First-principles data

Q: What does RPBE//r2SCAN+rVV10 give for aniline adsorbed on TiN(111) with θ(O) = 1 at the next N sites and θ(H) = 1/3 on top of the O (simulation cell cross-section 0.93 nm²) (remark: not checked against measurements)?
A: The molecular ΔE_ads (negative for binding) is -0.02 eV.

Task: estimate the rev-vdW-DF2//r2SCAN+rVV10 result for (cyclopentadienyl)tris(dimethylamido)hafnium adsorbed on a full inhibitor layer of 1,2,4-triazole (bound by triazole + NH2* → C2H2N3* + NH3; 3.4 per nm²) on amorphous Si₃N₄ with 4.3 NH₂ and 4.3 NH per 100 Å² of surface (simulation cell cross-section 1.16 nm²) (remark: not checked against measurements; one patch of a glass that a learned potential made; the slab has a lower form).
Answer: molecular ΔE_ads (negative for binding) -0.74 eV

Task: estimate the ωB97M-V//r2SCAN+rVV10 result for MoO2Cl2 adsorbed on a full inhibitor layer of trimethoxy(propyl)silane (bound by Si(nPr)(OMe)3 + H* → SiC5H13O2* + CH4O; 2.0 per nm²) on amorphous TiO2 with 4.1 OH per nm² (1.46 nm² cell) (remark: not checked against measurements; one patch of a glass that a learned potential made).
Answer: molecular ΔE_ads (negative for binding) -1.37 eV

Q: What does r2SCAN+rVV10 give for (cyclopentadienyl)tris(dimethylamido)hafnium adsorbed on a full inhibitor layer of methanesulfonic acid (bound by MeSO3H → CH3SO3* + ½ H2; 6.1 per nm²), less one molecule per cell, on clean (110) facet of W (simulation cell cross-section 1.48 nm²) (remark: not checked against measurements)?
A: The molecular ΔE_ads (negative for binding) is -0.87 eV.

Task: estimate the rev-vdW-DF2//r2SCAN+rVV10 result for (diisopropylamino)silane adsorbed on methylated a-SiO₂ (SiOCH model) with 2.8 Si-CH₃ and 1.4 OH per nm² (simulation cell cross-section 1.45 nm²) (remark: not checked against measurements; one patch of a glass that a learned potential made; the slab may have a lower form).
Answer: molecular ΔE_ads (negative for binding) -0.69 eV

Q: What does r2SCAN+rVV10 give for isopropoxodimethylaluminium adsorbed on a full inhibitor layer of acetylacetone (enol) (bound by Hacac + OH* → C5H7O2* + H2O; 3.6 per nm²), less one molecule per cell, on amorphous Al₂O₃ with 7.2 OH/nm² (simulation cell cross-section 1.11 nm²) (remark: not checked against measurements; a better pose may have been missed; one patch of a glass that a learned potential made; the slab has a lower form)?
A: The molecular ΔE_ads (negative for binding) is -1.47 eV.

Q: What does rev-vdW-DF2//r2SCAN+rVV10 give for (cyclopentadienyl)tris(dimethylamido)hafnium adsorbed on a full inhibitor layer of acetylacetone (enol) (bound by Hacac + OH* → C5H7O2* + H2O; 3.3 per nm²), less one molecule per cell, on amorphous HfO₂ with 6.7 OH/nm² (simulation cell cross-section 1.19 nm²) (remark: not checked against measurements; one patch of a glass that a learned potential made)?
A: The molecular ΔE_ads (negative for binding) is -0.64 eV.

Q: What does ωB97M-V//r2SCAN+rVV10 give for bis(cyclopentadienyl)ruthenium adsorbed on 2×1-reconstructed Si(100) with both atoms of each dimer terminated by one H apiece (simulation cell cross-section 1.18 nm²) (remark: not checked against measurements)?
A: The molecular ΔE_ads (negative for binding) is -0.67 eV.